Calculated properties

Formula, Symmetry, Theory, Result
V₅Cr₄Au, P4/mmm, r²SCAN, nearest neighbours (V–Cr) 2.50 Å; nearest neighbours (V–Au) 2.76 Å
Mg₂Ag₇Sn₂, C2/m, r²SCAN, nearest neighbours (Ag–Ag) 2.77 Å; nearest neighbours (Ag–Sn) 2.79 Å; nearest neighbours (Mg–Ag) 2.87 Å